Computed values

Crystal & Space group & System & Theory & Calculated minimum direct energy gap [eV] \\
\hline
CsYTe₃O₈ & R3̄ & structure relaxed at the r²SCAN level & G₀W₀@r2SCAN, plus r2SCAN's shift by spin-orbit coupling & 5.36 \\
wolframite-type indium orthotantalate & - & structure relaxed at the r²SCAN level & G₀W₀@r2SCAN & 5.91 \\